Computed values

We ran r2SCAN+U on Mn₂VO₆ (P4₂/mnm, #136) and found that its heat of formation is -2.07 eV per atom.
In the lab, WS2 (P63/mmc) shows a formation enthalpy of -62 kcal/mol (298 K). We ran r2SCAN on 2H-WS₂ (P6₃/mmc, #194) and found that its heat of formation is -0.91 eV per atom.
We ran r2SCAN on YbAs₂O₄Cl (P2₁/c, #14) and found that its heat of formation is -1.95 eV per atom.
In the lab, Mn3Si (Fm-3m) shows a formation enthalpy of -137 kJ/mol (298 K). When Mn₃Si (Pm3̄n, #223) is calculated with PBE, the heat of formation is -0.23 eV per atom.
We ran PBE on CsTl2Cl3 (Cmcm) and found that its heat of formation is -1.35 eV per atom.
We ran r2SCAN on BaCuSe₂ (Cmce, #64) and found that its heat of formation is -1.22 eV per atom.
Experimentally, BaSiO3 (P212121) has a formation enthalpy of -1623.6 kJ/mol (298 K). When high-temperature BaSiO₃ is calculated with r2SCAN, the heat of formation is -3.23 eV per atom.
We ran r2SCAN on CdZn(SeCN)₄ (I4̄, #82) and found that its heat of formation is 0.11 eV per atom.
When Ta2TeSe3 (P3m1) is calculated with r2SCAN+rVV10, the heat of formation is -0.78 eV per atom.
We ran r2SCAN on V₃Re₃Os₂B₄ (Pm, #6) and found that its heat of formation is -0.46 eV per atom.
We ran PBE on ScMgPt (Fddd) and found that its heat of formation is -0.77 eV per atom.
We ran r2SCAN on Sr₂CoRuO₆ (P1, #1) and found that its heat of formation is -2.04 eV per atom.
We ran r2SCAN on Sc₂MnGa₆ (Fm3̄m, #225) and found that its heat of formation is -0.45 eV per atom.
When As₂O (Pmmn, #59) is calculated with r2SCAN+rVV10, the heat of formation is -0.42 eV per atom.
When WGe₂ (I4/mmm, #139) is calculated with r2SCAN, the heat of formation is 0.13 eV per atom.
When CsWBr₆ (R3̄, #148) is calculated with r2SCAN+rVV10, the heat of formation is -0.97 eV per atom.
When LiAgO₂ (C2/m, #12) is calculated with PBEsol, the heat of formation is -0.81 eV per atom.
Measurements on BaTe (Fm-3m) find a formation enthalpy of -269.6 kJ/mol. When rock salt BaTe is calculated with r2SCAN, the heat of formation is -2.12 eV per atom.
We ran PBE on ScAlO₃ perovskite (Pnma, #62) and found that its heat of formation is -3.23 eV per atom.
We ran r2SCAN on TlCu4S3 (P4/mmm) and found that its heat of formation is -0.30 eV per atom.
We ran r2SCAN+rVV10 on ZnMnSbF₇ (P1, #1) and found that its heat of formation is -2.64 eV per atom.
When Cu2PtAl (F-43m) is calculated with PBE, the heat of formation is -0.45 eV per atom.
We ran r2SCAN on YPt₃Ga₂ (P6/mmm, #191) and found that its heat of formation is -0.97 eV per atom.
When LuCuSi (P63mc) is calculated with r2SCAN, the heat of formation is -0.69 eV per atom.
When RbMgAs (P4/nmm) is calculated with r2SCAN+rVV10, the heat of formation is -0.84 eV per atom.
When AgF4 (I4/mmm) is calculated with PBE, the heat of formation is -0.78 eV per atom.
We ran PBE on V11Ga2Al3 (P-4m2) and found that its heat of formation is -0.18 eV per atom.
We ran r2SCAN+D4 on N₂S₃O₅ (Cm, #8) and found that its heat of formation is -0.57 eV per atom.
When MnFe₂SiN₄ (I4̄2m, #121) is calculated with r2SCAN, the heat of formation is -0.57 eV per atom.
When Hf₃Zr₃Al₄ (Cmmm, #65) is calculated with r2SCAN, the heat of formation is -0.42 eV per atom.
We ran PBE on Sc₅Al₂Si (Cmcm, #63) and found that its heat of formation is -0.47 eV per atom.
We ran r2SCAN+U on Ra2MnSiO6 (P-3m1) and found that its heat of formation is -2.77 eV per atom.